[r²SCAN+rVV10] free-standing HfO2 slab (parent phase: monoclinic P21/c, orientation: (001), cation layers: 4), without adsorbed species (remark: this method missed its lab check): relative change in interlayer spacing from the bulk value for cation layers 1 and 2 (layer 1 at the surface, mean of the two faces) = 1.9 %, relative change in interlayer spacing from the bulk value for cation layers 2 and 3 (layer 1 at the surface, mean of the two faces) = 2.0 %
[r²SCAN-D4//ωB97X-D3(BJ)] gas-phase electron-impact dissociative ionization e + InCl2(NC4H8) → InCl2⁺ + NC4H8 + 2e, ligand: pyrrolidino (remark: not checked against measurements): 0 K thermochemical threshold energy = 10.26 eV
[r²SCAN+rVV10] amorphous SiO2 with 4.1×10¹⁴ OH/cm², tricarbonyl(trimethylenemethane)ruthenium adsorbed on a full inhibitor layer of 2,2,6,6-tetramethyl-3,5-heptanedione (enol) (bound by Hthd + OH* → C11H19O2* + H2O; 1.4 per nm²), simulation cell cross-section 1.45 nm² (remark: one patch of a glass that a learned potential made; the reference layer relaxed to a lower form; the slab has a lower form): closest approach of the molecule's Ru to any inhibitor H atom = 3.20 Å, vertical distance of the precursor's Ru above the undisturbed layer's highest heavy atom = 0.3 Å, total Bader charge of the adsorbed molecule = 0.00 e
[PBE0-D3(BJ)//ωB97X-D3(BJ)] gas-phase dissociative electron attachment e⁻ + PdCp(NH2) → Pd(NH2)⁻ + Cp (remark: not checked against measurements): 0 K thermochemical threshold energy = 1.13 eV
[ωB97M-V/SMD//B3LYP-D4] the first transition state in the aqueous cleavage of the Si-Ge bond of SiH2(OH)-Ge(GeH3)3 (a cluster model of SiGe) by water, 3 further explicit waters, in pure water, direct path with no adduct; at this point: Si-O forms, Si-Ge breaks and H transfer: Wiberg bond index (WBI) for the Si-Ge bond to the departing group = 0.19, IAO partial charge of the central Si = 1.31 e, intrinsic atomic orbital (IAO) charge of the departing germanium = -0.41 e, Si-O Wiberg bond order (forming bond) = 0.61
[r²SCAN] amorphous InGaZnO4, O atom (bonded to 1 In, 1 Ga and 2 Zn; 2.97 Å from the defect) at interstitial H (charge -1; as H on metal; nearest metals Ga at 1.7 Å, Zn at 1.7 Å, Ga at 3.0 Å, In at 3.3 Å and Ga at 3.4 Å) (remark: not checked against measurements; a learned potential made the glass; the structure isn't a minimum in HSE06; usually not the lowest form at this charge; without the cell's charged background, about 0.2 eV higher per unit of positive charge; with the core hole its sign may differ): initial-state ΔBE(O 1s) vs. the O mean in the defect-free film = 0.13 eV, ΔEB(O 1s, initial state) with respect to the same site in the defect-free cell = -0.09 eV
[rev-vdW-DF2] fragmentation of surface-bound CH2NC into surface-bound CH2 and CN on the (001) face of beta-Mo2N terminated by molybdenum and nitrogen (remark: not checked against measurements; the program warned about an electronic state): reaction energy with each species adsorbed separately = -0.35 eV
[RPBE//r²SCAN+rVV10] bare Cu(111), reaction RuCp2 → Ru(C5H5)* + C5H5* (RuCp2 = bis(cyclopentadienyl)ruthenium), 0.88 nm² cell (remark: r2SCAN+rVV10 missed its lab check on barriers; the saddle may be that of another motion): Ea from the adsorbed state = 3.15 eV, ΔE‡ relative to the separated reactants = 3.59 eV
[rev-vdW-DF2//r²SCAN+rVV10] bare Mo(110) slab, MoO2Cl2 adsorbed on a full inhibitor layer of methoxytrimethylsilane (bound by SiMe3(OMe) → SiC4H11O* + ½ H2; 2.6 per nm²), less one molecule per cell,, simulation cell cross-section 1.54 nm² (remark: not checked against measurements): molecular adsorption energy (negative if bound) = -5.02 eV
[r²SCAN+rVV10//rev-vdW-DF2] NH2NH adsorbed on the Ru(10-11) surface (remark: the same calculation in rev-vdW-DF2 missed its lab check): formation energy referenced to gas-phase NH3 and H2 = -0.16 eV
[rev-vdW-DF2 + harmonic transition-state theory] B migration (inward) at TaSi2(10-12) (Si termination), B coverage 1.0 × 10¹⁴ cm⁻², on-surface → subsurface (to 2.15 Å depth), lowest-energy site for each (remark: not checked against measurements): rate constant at 200 °C expressed as log₁₀(k/s⁻¹) = -0.8, rate constant at 300 °C expressed as log₁₀(k/s⁻¹) = 1.6, rate constant at 400 °C expressed as log₁₀(k/s⁻¹) = 3.4
[PBE0-D3(BJ)//ωB97X-D3(BJ)] gas-phase dissociative ionization e⁻ + CH2=CMeCOOMe → CH3C(CH2)CO + OCH3⁺ (rearranged) + 2 e⁻, parent molecule: methyl methacrylate: 0 K thermochemical threshold energy = 11.41 eV
[optB88-vdW//rev-vdW-DF2] AlCl3(ads) on IrAl(110) with Al/Ir termination (remark: the same calculation in rev-vdW-DF2 missed its lab check): adsorption energy, with more negative values meaning stronger binding = -2.08 eV, energy of formation from Al(s), HCl(g) and H2(g) = -5.36 eV
[PBEsol] the Si adatom on Si-terminated C40 NbSi2(10-11), top atoms shifted to the lowest form found in the cut's own cell (remark: not checked against measurements; this form of the face wouldn't be stable in equilibrium): E_f,eff (300 °C, stoichiometric bulk reference) = -0.03 eV
[r²SCAN] hexagonal lanthanum sesquioxide (#164), interstitial O neighboring interstitial O (O_i–O_i), minimum-energy configuration at every charge state (remark: the pair may not be bound; not checked against measurements): trap level Et − Ev (0/2−) = 1.12 eV, linear pressure coefficient of ε(0/-2) − E_VBM = 5 meV/GPa, pressure coefficient of the energy separation from the (0/-2) level up to the CBM = -3 meV/GPa
[ωB97M-V//ωB97X-D3(BJ)] gas-phase dissociation Sn(OMe)⁺ → Sn + OCH3⁺ (rearranged) (remark: not checked against measurements; an atom's spin-orbit lowering may be too small): E_diss at 0 K = 3.85 eV